DFT results

[DFT (r2SCAN)] Pt2Pd3La (P6/mmm): interband ε2 (0.5 eV) = 39, interband ε2 (0.75 eV) = 32, interband ε2 (1 eV) = 31, interband ε2 (1.25 eV) = 34, interband ε2 (1.5 eV) = 32, interband ε2 (2 eV) = 26
[hybrid DFT (HSE06)] CeMnO5As (C2/c): calculated least direct gap = 2.41 eV
[DFT (r2SCAN)] Ti8ON7 (Fm-3m): bulk modulus = 284 GPa
[DFT (r2SCAN)] FeDySi (P4/nmm): electrons per atom (filled shells, Dy 5d) = 2.3, band centre from the Fermi level (filled shells, Dy 5d) = -2.38 eV, electrons per atom (filled shells, Fe 3d) = 6.8, band centre from the Fermi level (filled shells, Fe 3d) = -2.57 eV, electrons per atom (filled shells, Si 3p) = 3.2, band centre from the Fermi level (filled shells, Si 3p) = -3.14 eV